Computed values

B3LYP-D4/C-PCM gives the third transition state in the aqueous cleavage of the Si-H bond of SiH3-H by water (helped by NH3) (3 further explicit waters, etchant at 1 mol/L, associative path; at this point: H transfer) a Si(central)–H(leaving) bond length of 3.377 angstrom and a magnitude of the imaginary vibrational frequency of 684 1/cm.

r2SCAN+rVV10 with HSE06 band edges gives interstitial Zn in Ge4Se3S (P-1) (an ordered alloy) (remark: a lower state may be missing) a zero-phonon energy for hole capture at a centre of charge +1 of 0.77 eV.

one-shot HSE06 on r2SCAN+rVV10 orbitals and geometries predicts that a free-standing (112̄0) film of 8 cation layers cut from hexagonal (P-3m1) La₂O₃ (indexing cell 3.9 Å × 3.9 Å × 6.1 Å, H₂O uptake of 4 per 41 Å² per side) (remark: not checked against measurements) has a ΔE with bulk hexagonal (P-3m1) and free H₂O at 0 K as references of -234.0 meV per cation.

hybrid DFT (HSE06) gives Au on Si's site next to Te on Si's site in diamond cubic Si (Fd-3m) (charge +1, spin 1, about C3v symmetry, nucleus: Si with 4 Si at 2.35 to 2.36 Å, 7.71 Å from the atom with the most spin, mean of 6 alike) (remark: the ground state is unsure; the isotropic part lacks core polarization) an isotropic part of the ²⁹Si hyperfine tensor of -3.41 MHz and a b(²⁹Si) (A∥ = a + 2b) of -1.03 MHz.

r2SCAN+rVV10//rev-vdW-DF2 predicts that the reaction MoCp2Cl2* → Mo(cyclo[CCHCHCHCH])CpCl2* + H* on Mo(110) precovered with 6.8 Cl per nm² (supercell area of 1.75 nm²) (remark: the same calculation in rev-vdW-DF2 missed its lab check on clean surfaces' barriers; any barrier to entering the layer is left out) has an apparent activation energy relative to the gas-phase reactant of -0.98 eV.

HSE06 on r2SCAN geometries predicts that the nearest metal to an H on metal at an O vacancy holding one H (charge -1; with two electrons trapped on metals) in amorphous In-Zn-O with In:Zn = 1:3 (remark: such values missed their lab check; a learned potential made the glass; most sites may ionize in a larger cell; some sites aren't minima in HSE06; some sites include a lasting rearrangement of the glass; most sites are probably less stable than at charge +1) has an average absolute value of e²qQ/h (C_Q) for ⁶⁷Zn at 23 such sites occupied by zinc of 21.4 MHz, an unsigned ⁶⁷Zn QCC (C_Q), min. over 23 Zn sites of 11.7 MHz, an upper end of the range of ⁶⁷Zn C_Q magnitudes across 23 sites occupied by zinc of 34.9 MHz and a SD (1σ) of abs(C_Q) for ⁶⁷Zn over 23 Zn sites of 6.1 MHz.

hybrid DFT (HSE06) predicts that Ru on Zr's site in monoclinic ZrO2 (P21/c) (charge -1, spin 1/2, about C1 symmetry, nucleus: Ru with 6 O at 1.99 to 2.23 Å, part of the defect and with the most spin) (remark: transition-metal guests' couplings missed their lab check; the orbital term is left out, and may be large) has an isotropic HFCC of ¹⁰¹Ru of 73.3 MHz and a b(¹⁰¹Ru) [A∥ = a + 2b] of 29.2 MHz.

r2SCAN ΔSCF on r2SCAN+rVV10 geometries predicts that a surface Ga atom (bonded to 3 N, and to Cl of the adsorbate; 0.1 Å below the adsorbate-free surface's top heavy atom; Ga-N 1.84 to 1.95 Å, Ga-adsorbate Cl 2.34 Å; one of 2 alike) beside intact adsorbed TaCl5 on bare GaN(10-10) (coverage 1.01 per nm²) (remark: its lab check passed, but had no case like this; partly dissociated, with a bond stretched by over 18%) has a Ga 2p3/2 core-level shift with respect to the substrate line of 0.27 eV, an initial-state Ga 2p3/2 chemical shift referenced to the substrate signal of 0.19 eV and a ΔBE_final(Ga 2p3/2) vs. substrate peak of 0.08 eV.

CCSD(T) with measured sublimation enthalpies and rev-vdW-DF2's formation energy of the solid gives the reaction WOF4(g) + 5/3 Si3H8(g) → WSi2(s) + 2 SiF2(g) + SiO(g) + 20/3 H2(g) an enthalpy change of the reaction at 298 K of -1.40 eV.

r2SCAN-D4//ωB97X-D3(BJ) gives fragmentation of the vapor-phase Pt(CO)₂(py) complex on electron capture into a Pt(CO)₂⁻ ion and a pyridine molecule (py: pyridine) (remark: not checked against measurements) a 0 K thermochemical threshold energy of -0.41 eV.

DD-PBE0 on HSE06 geometries predicts that the (La_Al–V_O) defect complex in α-aluminum(III) oxide (charge -1, spin 1/2, about C1 symmetry, nucleus: O with 4 Al at 1.86 to 2.06 Å, 2.9 Å from the atom with the most spin) has an isotropic part of the ¹⁷O hyperfine tensor of -24.9 MHz, an anisotropic ¹⁷O hyperfine coupling constant b (A∥ = a + 2b) of -2.96 MHz, an oxygen-17 quadrupole coupling constant (QCC) of 2.75 MHz and a ∫(ρ↑ − ρ↓) dV over the atom's Voronoi cell of 0.024 electrons.

DFT (r2SCAN) predicts that interfacial W in the Ir(111)/N-TiN(111) coincidence interface (N-terminated TiN) (most stable interstitial site, one solute atom per 1.02 nm², matched at 16:13 surface cells, rotated by 13.9°, TiN strained by 0.8% and 0.8%) (remark: not checked against measurements; an idealized interface, with no sites tried inside the TiN) has an energy change on moving the solute from a substitutional site in bulk Ir to the segregation site of -0.50 eV.